Calculated properties

| crystal | symmetry | case | experimental value | functional | remark | result |
|---|---|---|---|---|---|---|
| Al1 Cr1 Mn8 Ta2 | #156 | Vac_Ta[0] defect (next to 3 Al, 12 Mn and 1 Ta), 36-atom cell | - | r2SCAN | doubtful | average outward displacement of the defect's nearest neighbors 0.026 Å; maximum host-atom displacement 0.077 Å |
| (1 0 0)-oriented Pd6 Pt2 V1 surface | #69 | 3.8 Å film | - | PBEsol | - | workfunction 5.2 eV |
| (1 0 0)-oriented iron platinum surface | #12 | 8.6 Å film | - | r2SCAN | - | electronic DOS in a window of about ±0.2 eV centered on the Fermi energy 0.748 states/eV per atom; near-EF spin polarization -59.85 %; maximum local spin moment 3.346 μB |
| Mg1 O2 Zn1 | #156 | - | Mg0.5Zn0.5O (alloy): band gap = 4.5 eV (film) | LDA | - | calculated largest eigenvalue gap in the neighborhood of the Fermi level 1.753 eV; calculated energy gap between occupied and unoccupied states 1.753 eV |
| P1 Pu4 Sb3 | #221 | - | - | PBEsol | - | total magnetic moment per atom 2.5 μB per atom |
| Al1 Co2 W1 | #123 | Ti_W defect, 1 in 8 | - | r2SCAN | - | length of lattice vector a 2.708 Å; cell parameter along the c axis 6.549 Å; average of the 12 shortest interatomic distances from the doping site 2.654 Å; relative change in volume per atom 0.060 % |
| Co5 Ni6 Pd1 | #65 | Vac_Co[0] defect (site 1 of 3), 36-atom cell | - | BEEF-vdW | - | electronic DOS in a window of about ±0.4 eV centered on the Fermi energy 1.183 states/eV per atom; near-EF spin polarization -72.60 %; total magnetization of the cell 37.4 μB; maximum local spin moment 1.846 μB |
| S2 Se6 Ta1 W3 | #25 | - | - | rev-vdW-DF2 | - | electronic DOS in a window of about ±0.4 eV centered on the Fermi energy 0.326 states/eV per atom |